Calculated properties

Calculations on BaY2CuO5 [Pnma] (at 600 K) with DFT (r2SCAN) yield a frequency at 50% cumulative lattice thermal conductivity of 56 cm^-1 and a frequency at 90% cumulative lattice thermal conductivity of 210 cm^-1.
With HSE06 with spin–orbit coupling, we obtain for ZnCaBaTe₃ [Cmcm, No. 63] an intrinsic conductivity per unit relaxation time (σ/τ) at T = 900 K of 8.5e-05 ×10¹⁸ per Ω m s.
Calculations on Sn₂NiFeNb₂ [I-42d, No. 122] with DFT (r2SCAN) yield a centroid of the Nb-projected phonon DOS of 184 cm^-1, a centroid of the Fe-projected phonon DOS of 249 cm^-1, a centroid of the Ni-projected phonon DOS of 223 cm^-1 and a centroid of the Sn-projected phonon DOS of 159 cm^-1.
Calculations on Mn₃Ba₄O₁₀ [Cmce, No. 64] (at T = 300 K) with r2SCAN+U yield a median MFP of heat-carrying phonons of 26 nm, a median group velocity of heat-carrying phonons of 2.6 km/s and a κ-weighted median phonon relaxation time of 8.8 ps.
Calculations on In₂Ti₂N [R-3m, No. 166] with DFT (r2SCAN) yield a bulk resistivity at room temperature of 35.0 micro-ohm cm.
With DFT (r2SCAN), we obtain for the W 4f core level of 2H-WSe₂ (reference: tungsten, in space group 229) an electron binding energy with the valence band edge E_v taken as zero of 31.86 eV, a core-level binding energy shift of 0.46 eV, an initial-state contribution to the binding energy shift of 0.35 eV and a screening contribution to the core-level shift of 0.11 eV.
With DFT (r2SCAN), we obtain for Ca2RhZrO6 [P21/c] a r.m.s. amplitude of vibration of calcium parallel to the a axis at 298 K of 0.083 Å, a root mean square displacement (RMSD) of Ca along the crystallographic b axis at 298 K of 0.079 Å, an rms thermal displacement of Ca atoms parallel to c at 298 K of 0.088 Å, a r.m.s. amplitude of vibration of rhodium parallel to the a axis at 298 K of 0.050 Å, a root mean square displacement (RMSD) of Rh along the crystallographic b axis at 298 K of 0.049 Å and an rms thermal displacement of Rh atoms parallel to c at 298 K of 0.050 Å.
With DFT (r2SCAN), we obtain for Au₂Ho [I4/mmm, No. 139] a bulk resistivity at room temperature of 9.9 micro-ohm cm.
Calculations on AgAsS [Pnma, No. 62] with DFT (r2SCAN) yield an average self-force constant of Ag of 49 N/m, an average self-force constant of As of 164 N/m and an average self-force constant of S of 126 N/m.
Calculations on PbIBr [Pnma, No. 62] with r2SCAN+rVV10 yield a calculated electronic band gap of 2.84 eV.
With DFT (r2SCAN), we obtain for Tm₂CaS₄ [Pnma, No. 62] (at T = 300 K) a lattice component of thermal conductivity (κ_l) of 3.6 W/(m K), an isotopically pure lattice thermal conductivity of 3.7 W/(m K), a lattice thermal conductivity at a crystallite size of 100 nm of 2.3 W/(m K), a phonon thermal diffusivity of 2.2 mm²/s, an isochoric heat capacity per unit volume of 1.67 MJ/(m³ K) and a heat-capacity-weighted mean anharmonic linewidth relative to frequency (%) of 1.7.
Calculations on Al₅P₃S₃ [Pmm2, No. 25] with DFT (r2SCAN) yield an average self-force constant of Al of 191 N/m, an average self-force constant of P of 209 N/m and an average self-force constant of S of 151 N/m.
Calculations on Ga₅W₂ [P4/mbm, No. 127] with DFT (r2SCAN) (remark: without LO-TO splitting) yield a top zone-centre optical mode of 267 cm^-1.
Calculations on NbTi₄C₄ [I4/m, No. 87] with DFT (r2SCAN) yield a phonon cut-off frequency ν_max of 699 cm^-1, an arithmetic mean of the phonon frequencies of 412 cm^-1, a Debye temperature from the mean phonon frequency of 790 K, a max. phononic bandgap width of 137 cm^-1, a zero-point energy of 76.6 meV per atom and a specific heat c_v at 298 K of 0.483 J/(g K).
Calculations on Ba₇PtB₆O₁₈ [R-3, No. 148] with DFT (r2SCAN) yield a high-frequency dielectric constant ε_∞ of 3.42, an ionic dielectric constant of 7.70, an optical refractive index of 1.85, a double refraction of 0.027, a sub-bandgap reflectance of 0.089 and an electronic polarizability of 50.1 Å³ per formula unit.
Calculations on Sc₂YN₃ [P-3m1, No. 164] with DFT (r2SCAN) (remark: without LO-TO splitting) yield a top zone-centre optical mode of 634 cm^-1.
Calculations on orthorhombic SiP [Cmc21] (at 600 K) with r2SCAN+rVV10 yield a lattice component of thermal conductivity (κ_l) of 18 W/(m K), an isotopically pure lattice thermal conductivity of 18 W/(m K), a lattice thermal conductivity at a crystallite size of 100 nm of 9.1 W/(m K), a phonon thermal diffusivity of 9.6 mm²/s, an isochoric heat capacity per unit volume of 1.88 MJ/(m³ K) and a heat-capacity-weighted mean anharmonic linewidth relative to frequency (%) of 0.96.
With r2SCAN with spin–orbit coupling, we obtain for holes in SnZrF₆ [P2/c, No. 13] a Seebeck coefficient S at room temperature and doping concentration 1e+18 cm⁻³ of 560 μV/K, a Seebeck coefficient S at room temperature and doping concentration 1e+19 cm⁻³ of 364 μV/K, a Seebeck coefficient S at room temperature and doping concentration 1e+20 cm⁻³ of 183 μV/K and a Seebeck coefficient S at room temperature and doping concentration 1e+21 cm⁻³ of 83 μV/K.
Calculations on SnAu [Pnma, No. 62] with DFT (r2SCAN) yield a phonon energy at which the cumulative resistivity at 77 K reaches 50% of its total of 6.5 meV.
Calculations on conduction-band electrons in Ge₂TeSe [Pm, No. 6] with HSE06 with spin–orbit coupling yield a Seebeck coefficient S at T = 900 K and doping concentration 1e+18 cm⁻³ of 44 μV/K, a Seebeck coefficient S at T = 900 K and doping concentration 1e+19 cm⁻³ of -60 μV/K, a Seebeck coefficient S at T = 900 K and doping concentration 1e+20 cm⁻³ of -175 μV/K and a Seebeck coefficient S at T = 900 K and doping concentration 1e+21 cm⁻³ of -98 μV/K.
With DFT (r2SCAN), we obtain for CaF₂ [Fm-3m, No. 225] a high-frequency dielectric constant ε_∞ of 2.19, an ionic dielectric constant of 5.02, an optical refractive index of 1.48, a double refraction of 0.000, a sub-bandgap reflectance of 0.038 and an electronic polarizability of 2.73 Å³ per formula unit. Measurements on it find an electronic permittivity of 2.06 (fluorite, at optical frequencies) and a refractive index of 1.4 (average value). Measurements on CaF2 (Fm-3m) find a size of the birefringence of 0.0025 (evaporated film, from columnar microstructure, optic axis normal to film).
Calculations on C₁₂H₂₄CaCl₂N₆O₇ [C2, No. 5] with r2SCAN+rVV10 and r2SCAN yield a frequency of the most intense IR-active phonon of 2662 cm^-1, a band strength A of the most intense IR absorption of 3342 km/mol, a total infrared absorption intensity of 25483 km/mol and a highest polar longitudinal optical phonon frequency of 3691 cm^-1.
With DFT (r2SCAN), we obtain for alpha-GaPO₄ a one-dimensional r.m.s. amplitude of vibration of gallium atoms at 0 K of 0.040 Å, a one-dimensional r.m.s. amplitude of vibration of phosphorus atoms at 0 K of 0.042 Å and a one-dimensional r.m.s. amplitude of vibration of oxygen atoms at 0 K of 0.062 Å.
With r2SCAN with spin–orbit coupling, we obtain for conduction-band electrons in NbCu₂KS₄ [Ama2, No. 40] a Seebeck coefficient S at T = 900 K and doping concentration 1e+18 cm⁻³ of -783 μV/K, a Seebeck coefficient S at T = 900 K and doping concentration 1e+19 cm⁻³ of -585 μV/K, a Seebeck coefficient S at T = 900 K and doping concentration 1e+20 cm⁻³ of -386 μV/K and a Seebeck coefficient S at T = 900 K and doping concentration 1e+21 cm⁻³ of -186 μV/K.